First-principles data

When ordered Ba0.5Ca0.5WO4 (I-4) is calculated with DFT-LDA (remark: doubtful), the electron effective mass is 2.01 mₑ.
We ran GGA-PBEsol on VPtSi (F-43m) (on the lattice of TaPtSi) and found that its avg. NN distance rNN is 2.577 Å and its average distance from the V site to its 4 nearest neighbors is 2.577 Å.
When HfP2S6 (Fdd2) is calculated with GGA-PBEsol, the mass density is 2.937 g/cc, the avg. NN distance rNN is 2.088 Å, the cell parameter a is 7.892 Å, the lattice parameter b is 11.48 Å, the c-axis length is 21.60 Å and the average distance from the Hf site to its 6 nearest neighbors is 2.538 Å.
When CuAu-ordered In0.5Ga0.5Sb (biaxial ε∥ = -1%, (001) plane) is calculated with PBE+D3(BJ), the total energy per atom referenced to zero strain is 1.380 meV/atom and the mean biaxial stress (tension positive) is -0.682 GPa.